First-principles data

Compound  Space group  Functional  Result
tetragonal IrCu$_7$  P4/mmm  PET-OMat-S (machine-learned potential)  G$_{VRH}$ 51.80 GPa; Hill Young's modulus E$_H$ 140.3 GPa; C11 193.1 GPa; C12 143.7 GPa; C13 146.9 GPa; C33 188.4 GPa
tetragonal Ga$_4$P$_3$Bi  I$\bar{4}$2m  PET-OMat-S (machine-learned potential)  G$_{VRH}$ 40.03 GPa; Hill Young's modulus E$_H$ 98.26 GPa; C11 97.99 GPa; C12 41.21 GPa; C13 41.34 GPa; C33 96.89 GPa
tetragonal AuAlS$_2$  P4$_2$/m  PET-MAD-S 1.6 (machine-learned potential)  G$_{VRH}$ 7.79 GPa; Hill Young's modulus E$_H$ 19.51 GPa; C11 15.58 GPa; C12 4.27 GPa; C13 8.56 GPa; C33 73.35 GPa
Y5ScFe2O2  Amm2  MACE-MPA-0 (machine-learned potential)  G$_{VRH}$ 24.11 GPa; Hill Young's modulus E$_H$ 63.89 GPa; ν$_H$ 0.325; polycrystalline longitudinal sound velocity 4.197 km s⁻¹; aggregate shear-wave velocity V$_S$ 2.136 km s⁻¹; Debye temperature Θ$_D$ from the average sound velocity 263.0 K